AlMg3Rh4 in R-3m by r²SCAN (remark: metallic, and in good metals electrons carry most of the heat) → B/G 1.89, vl 5.81 km s⁻¹, shear wave velocity 3.23 km s⁻¹, average sound velocity 3.60 km s⁻¹, TD 442 K, κ_min 1.2 W/m·K
LiO6V3 in P1 by r²SCAN+U → electron DOS mass mde 11 m_0, conduction-band effective DOS at 300 K 8.9e+20 cm^-3, energy distance to the next-lowest conduction band with the same spin orientation 0.01 eV, hole effective mass mp* 8.3 m_0, density of states effective mass of holes 9.2 m_0, valence-band effective DOS at 300 K 7e+20 cm^-3
Ir2ZnZr2 in Immm by r²SCAN → average atomic basin volume of zirconium from Bader analysis 13.9 Å3, average atomic basin volume of iridium from Bader analysis 23.9 Å3, average atomic basin volume of zinc from Bader analysis 13.8 Å3
Ge2MnNiSc in I-4m2 by r²SCAN → density of states at the Fermi level 0.38 per eV per atom
LaNi2Rh3 in P6/mmm by r²SCAN → atomic volume 16.0 Å³ per atom
Cu8Ge2Zn in Immm by r²SCAN → average atomic basin volume of copper from Bader analysis 12.3 Å3, average atomic basin volume of zinc from Bader analysis 12.0 Å3, average atomic basin volume of germanium from Bader analysis 15.2 Å3
AgBaLaSe3 in Cmcm by r²SCAN+rVV10 → stiffness coefficient c11 95.0 GPa, stiffness coefficient c12 33.9 GPa, stiffness coefficient c13 23.4 GPa, stiffness coefficient c22 63.2 GPa, stiffness coefficient c23 28.7 GPa, stiffness coefficient c33 82.7 GPa
InLiMgMo3O12 in P-1 by r²SCAN → per-atom electron population of the occupied O(2p) states 4.8, occupied O 2p band centre relative to the VBM -2.02 eV
InLaSc in P4/nmm by r²SCAN → volume-normalised absorption cross-section of a small spherical particle in water over 400–700 nm 20 μm²/μm³, volume-normalised absorption cross-section of a small spherical particle in water over 700–1350 nm 5.2 μm²/μm³
Co3Cs2F12Sc in P-1 by HSE → computed bandgap 1.42 eV
CIrV2 in P6_3/mmc by r²SCAN → DOS(EF) (with SOC) 0.62 per eV per atom, cohesive energy including spin-orbit coupling 6.44 eV/atom
Br2SiY2 in P-3m1 by r²SCAN+rVV10 → hole effective mass mh* in the (001) plane 0.73 m_0, effective mass of holes in the c direction 20 m_0
Mg2SeS in R-3m by r²SCAN → EFG Vzz (Mg) 0.006 ×10²¹ V/m², (Vxx − Vyy)/Vzz at the Mg site 0.00, abs(CQ) for Mg 0.027 MHz, highest nuclear quadrupole resonance frequency of magnesium 0.008 MHz, EFG Vzz (Se) 3.03 ×10²¹ V/m², (Vxx − Vyy)/Vzz at the Se site 0.00
C14H10CdN6S2 in P-1 by r²SCAN+rVV10 → heat of formation 0.07 eV/atom
C14H15NO2 in Aea2 by r²SCAN + spin-orbit coupling → valence-band spin splitting Δv 0.00 meV, conduction-band spin splitting 0.00 meV
Al3C3Tm in P6_3/mmc by HSE (remark: 4f levels left out) → computed bandgap 0.69 eV